DFT results

* layered LiTiO₂ in R3̄m, spin polarization neglected: DFT (r2SCAN) cell volume per atom 9.0 Å³/atom
* Cs₃AcI₆ in R3̄c: DFT (PBE) cell volume per atom 60.5 Å³/atom
* Ca₃La₃Sb₄ in I4mm: DFT (r2SCAN) cell volume per atom 33.4 Å³/atom
* LaIn₂ in Imma, spin polarization neglected: DFT (r2SCAN) cell volume per atom 28.5 Å³/atom
* Sm2CuFeO6 in P21/c: hybrid DFT (HSE06) cell volume per atom 11.3 Å³/atom
* CuTa₃Se₆ in Cmc2₁: DFT (r2SCAN) cell volume per atom 21.4 Å³/atom
* BeCN2 in I-4m2: r2SCAN+rVV10 cell volume per atom 9.4 Å³/atom
* Mn4NF5 in Cmmm: r2SCAN+U cell volume per atom 12.8 Å³/atom
* ReCoNi2 in Pmmn, no spin: DFT (r2SCAN) cell volume per atom 11.2 Å³/atom
* K₂CoMnS₄ in P2/c: DFT (r2SCAN) cell volume per atom 24.5 Å³/atom
* Sr4CdO5 in I4/m: r2SCANh cell volume per atom 16.2 Å³/atom
* LiLuPb in P6₃/mmc: DFT (r2SCAN) cell volume per atom 22.5 Å³/atom
* Li₂TcO₃ in C2/m: DFT (r2SCAN) cell volume per atom 8.6 Å³/atom
* CsLuMgO₃ in Cmcm: r2SCAN+rVV10 cell volume per atom 15.5 Å³/atom
* TiMn3Fe3P4 in P-6m2: DFT (r2SCAN) cell volume per atom 12.2 Å³/atom
* LuScAl₂O₆ in Pmc2₁: DFT (PBE) cell volume per atom 9.9 Å³/atom
* KLi2NbO4 in P21/m: DFT (r2SCAN) cell volume per atom 14.9 Å³/atom
* lutetium oxyfluoride (LuOF) in R3̄m: HSE06+D3 cell volume per atom 12.2 Å³/atom
* Li₃CrV₂O₆ in C2/m: r2SCAN+U cell volume per atom 8.9 Å³/atom
* Cs₂MgVCl₆ in P3̄m1: r2SCAN+rVV10 cell volume per atom 27.1 Å³/atom
* Mg₃Ni₂Si in Fd3̄m: DFT (r2SCAN) cell volume per atom 14.8 Å³/atom
* KLaSiS₄ in P2₁: r2SCAN+rVV10 cell volume per atom 25.4 Å³/atom
* Cr₃O₈ in C2/m: r2SCAN+rVV10 cell volume per atom 12.4 Å³/atom
* ReCoBe₄ in F4̄3m: DFT (r2SCAN) cell volume per atom 9.1 Å³/atom